compound & space group & lab value & theory & result \\
\hline
ScRu2In & P4/mmm, No. 123 & - & DFT (r2SCAN) & ħω_p (intraband, unscreened) 5.12 eV; lowest plasmon frequency 12.61 eV; solar absorptance at zero transmittance 45 %; visible transmittance T_vis at a film thickness of 10 nm 35 %; hyperbolic window width 0.00 eV; mean ε2 over 800–2500 nm (interband only, no Drude term) 25 \\
Ni2PtAl3 & P-3m1 & - & DFT (r2SCAN) & ħω_p (intraband, unscreened) 6.68 eV; lowest principal unscreened plasma frequency 6.57 eV; lowest plasmon frequency 19.92 eV; solar absorptance at zero transmittance 36 %; visible transmittance T_vis at a film thickness of 10 nm 43 %; hyperbolic window width 0.00 eV \\
PtTe2I & C2/m, No. 12 & - & r2SCAN+rVV10 & ħω_p (intraband, unscreened) 4.41 eV; lowest principal unscreened plasma frequency 4.05 eV; lowest plasmon frequency 4.11 eV; width Δ(ħω) of the transparency band above the plasmon 0.00 eV; solar absorptance at zero transmittance 44 %; visible transmittance T_vis at a film thickness of 10 nm 17 % \\
AuSn5As4 & I4/mmm & - & DFT (r2SCAN) & ħω_p (intraband, unscreened) 7.05 eV; lowest principal unscreened plasma frequency 5.18 eV; lowest plasmon frequency 15.61 eV; localized surface plasmon resonance quality factor −ε_1/ε_2 at 633 nm 0.54; solar absorptance at zero transmittance 23 %; visible transmittance T_vis at a film thickness of 10 nm 11 % \\
ScCu5Al7 & Imm2, No. 44 & - & DFT (r2SCAN) & ħω_p (intraband, unscreened) 4.56 eV; lowest principal unscreened plasma frequency 3.94 eV; lowest plasmon frequency 16.49 eV; solar absorptance at zero transmittance 36 %; visible transmittance T_vis at a film thickness of 10 nm 14 %; hyperbolic window width 0.00 eV \\
Pd3Pt4In2 & C2/m, No. 12 & - & DFT (r2SCAN) & ħω_p (intraband, unscreened) 4.70 eV; lowest principal unscreened plasma frequency 4.27 eV; localized surface plasmon resonance quality factor −ε_1/ε_2 at 633 nm 0.50; solar absorptance at zero transmittance 33 %; visible transmittance T_vis at a film thickness of 10 nm 22 %; hyperbolic window width 0.00 eV \\
V11CrB8 & P2/m & - & DFT (r2SCAN) & ħω_p (intraband, unscreened) 3.51 eV; lowest principal unscreened plasma frequency 2.95 eV; lowest plasmon frequency 12.70 eV; solar absorptance at zero transmittance 42 %; visible transmittance T_vis at a film thickness of 10 nm 20 %; hyperbolic window width 0.00 eV \\
CaMg15In4 & P4/mmm & - & DFT (r2SCAN) & ħω_p (intraband, unscreened) 5.56 eV; lowest principal unscreened plasma frequency 4.66 eV; lowest plasmon frequency 11.14 eV; localized surface plasmon resonance quality factor −ε_1/ε_2 at 633 nm 1.7; solar absorptance at zero transmittance 16 %; visible transmittance T_vis at a film thickness of 10 nm 19 % \\
Pt & I4/mmm & Pt (fcc, Fm-3m): plasma energy 5.15 eV (optical) & DFT (r2SCAN) & ħω_p (intraband, unscreened) 6.06 eV; lowest principal unscreened plasma frequency 5.93 eV; localized surface plasmon resonance quality factor −ε_1/ε_2 at 633 nm 0.88; solar absorptance at zero transmittance 22 %; visible transmittance T_vis at a film thickness of 10 nm 16 %; hyperbolic window width 0.00 eV \\
Ba2Cu5Zn5 & Pmmm, No. 47 & - & DFT (r2SCAN) & ħω_p (intraband, unscreened) 5.36 eV; lowest principal unscreened plasma frequency 4.18 eV; lowest plasmon frequency 10.08 eV; localized surface plasmon resonance quality factor −ε_1/ε_2 at 633 nm 0.92; solar absorptance at zero transmittance 28 %; visible transmittance T_vis at a film thickness of 10 nm 36 % \\
MgZr6Zn23 & Fm-3m, No. 225 & - & DFT (r2SCAN) & ħω_p (intraband, unscreened) 2.45 eV; lowest plasmon frequency 14.45 eV; solar absorptance at zero transmittance 44 %; visible transmittance T_vis at a film thickness of 10 nm 25 %; mean ε2 over 800–2500 nm (interband only, no Drude term) 40 \\
MgPd7As2Te2 & I4/mmm & - & DFT (r2SCAN) & ħω_p (intraband, unscreened) 4.27 eV; lowest principal unscreened plasma frequency 2.92 eV; lowest plasmon frequency 15.25 eV; localized surface plasmon resonance quality factor −ε_1/ε_2 at 633 nm 0.57; solar absorptance at zero transmittance 32 %; visible transmittance T_vis at a film thickness of 10 nm 24 % \\